DFT results

Formula & Space group & Case & Method & Remark & Result \\
\hline
LaTi$_3$TaN$_5$ & Pmmn & - & DFT (r2SCAN) & - & ρ 7.83 g cm⁻³; formation energy with respect to competing phases 88 meV per atom; E$_{coh}$ 6.67 eV/atom; N(E$_F$) 0.31 per eV per atom \\
Ti$_6$Ni$_{17}$Ge$_7$ & I4mm & $\mathrm{V_{Ni}}^{0}$ defect, Ni-rich & DFT (r2SCAN) & - & formation energy E$_f$ 0.32 eV \\
LiMg$_8$Zn$_8$Si$_{16}$P$_{31}$ & P1 & - & LAK & - & cell volume per atom 20.2 A^3/atom \\
RuTaO5 & Cc & - & DFT (r2SCAN) & - & bulk elastic modulus 149 GPa \\
Ni$_4$Al$_2$Ti$_9$O$_{25}$ & P2$_1$ & - & r²SCAN+U & - & ρ 4.18 g cm⁻³; formation energy with respect to competing phases 37 meV per atom \\
Fe$_3$AlTe$_2$ & P6$_3$/mmc & - & DFT (r2SCAN) & - & cell volume per atom 20.7 A^3/atom \\
KIn$_2$VN$_4$ & P3$_1$21 & (0001) surface plane & DFT (r2SCAN) & may be polar & surface energy σ 1.20 J/m2 \\
Nb$_8$Rh$_8$GaGe$_7$ & F$\bar{4}$3m & - & DFT (r2SCAN) & - & ρ 8.48 g cm⁻³; formation energy with respect to competing phases 39 meV per atom; E$_{coh}$ 5.82 eV/atom; N(E$_F$) 0.41 per eV per atom \\
Co$_3$Ni$_2$BeGe$_3$ & P3m1 & - & DFT (r2SCAN) & - & shear modulus 37 GPa; tensile modulus 104 GPa \\
BiNb3O9 & P21 & no spin & DFT (r2SCAN) & - & ρ 6.16 g cm⁻³ \\
WCoSi & Ama2 & (010) surface plane, no spin & DFT (r2SCAN) & - & work function φ 4.84 eV \\
BiAlSn6O16 & C2/m & (10-1) surface, on: anion & DFT (r2SCAN) & - & CH$_3$ adsorption energy at an anion site -1.75 eV \\
Hf$_2$Al$_2$C$_3$Bi & R$\bar{3}$m & - & DFT (r2SCAN) & - & cell volume per atom 15.2 A^3/atom \\
Fe(NO3)2 & Pbca & - & r²SCAN+U+rVV10 & - & shear modulus 11 GPa; tensile modulus 30 GPa \\
CaZn$_2$As$_2$ & P$\bar{3}$m1 & - & r²SCAN+rVV10 & - & bulk elastic modulus 68 GPa \\
CuSbTe & P$\bar{3}$m1 & (10$\bar{1}$0) surface plane & DFT (r2SCAN) & perhaps lowered by a distortion & surface energy σ 0.35 J/m2 \\
NaNbO3 & R3c & F on O's site & the study of a defect (r²SCAN, against HSE06's band edges) & - & mid-gap defect formation energy in the most favourable chemical-potential limit -1.18 eV \\
Os$_3$IrAl$_5$Si & P4mm & - & DFT (PBEsol) & - & ρ 11.42 g cm⁻³; formation energy with respect to competing phases 12 meV per atom; N(E$_F$) 0.19 per eV per atom \\
FeW$_4$(N$_3$)$_{23}$NF & P1 & - & r²SCAN+rVV10 & - & enthalpy of formation 0.49 eV/atom \\
Ni$_2$Pt$_3$ & P$\bar{1}$ & - & DFT (r2SCAN) & - & ρ 16.90 g cm⁻³; formation energy with respect to competing phases 56 meV per atom; E$_{coh}$ 5.34 eV/atom; N(E$_F$) 0.76 per eV per atom \\
TcGa31Sn7Sb16AsTe8 & Cm & - & r²SCAN+rVV10 & - & max. atomic moment 0.46 μB; spontaneous magnetization 0.00 T; energy of the lowest non-ferromagnetic order relative to the ferromagnetic state -6 meV per magnetic atom \\
LiAcMo$_6$Se$_6$S$_2$ & P1 & $\mathrm{V_{S}}^{0}$ defect, S-rich & r²SCAN+rVV10 & - & formation energy E$_f$ 3.61 eV \\
Rb$_2$LuHfO$_3$N & Pnma & - & r²SCAN+rVV10 & - & enthalpy of formation -2.57 eV/atom \\
niobium oxytrifluoride & Cmcm & - & r²SCAN+rVV10 & - & ρ 4.30 g cm⁻³; formation energy with respect to competing phases -30 meV per atom; E$_{coh}$ 5.75 eV/atom \\
NaLiLa4Co2O12 & P-1 & - & DFT (r2SCAN) & - & cell volume per atom 11.8 A^3/atom \\
TlIn$_2$O$_3$(OH)$_3$ & Pmn2$_1$ & element: H & the filling of voids (r²SCAN+rVV10) & - & inserted H per f.u. 2 \\
Pd$_{15}$BeZnBi$_7$ & P1 & - & DFT (r2SCAN) & - & magnetic moment per atom 0.00 μ_B/atom \\
KNbO$_2$ & P6$_3$/mmc & $\mathrm{V_{Nb}}^{0}$ defect & DFT (r2SCAN) & - & change in net spin moment caused by a single vacancy 1 μB \\
RbGaC9Te2 & C2/m & (001) surface & r²SCAN+rVV10 & - & work function φ 4.48 eV \\
Ba3Y2Zr2Si16N28 & Cmm2 & - & DFT (r2SCAN) & - & enthalpy of formation -1.37 eV/atom \\
Sr$_4$Zn$_2$O & P4/nmm & - & DFT (r2SCAN) & - & shear modulus 21 GPa; tensile modulus 51 GPa \\
Rb$_3$Y$_3$Se$_4$S$_2$ & Cmcm & - & DFT (r2SCAN) & - & magnetic moment per atom 0.00 μ_B/atom \\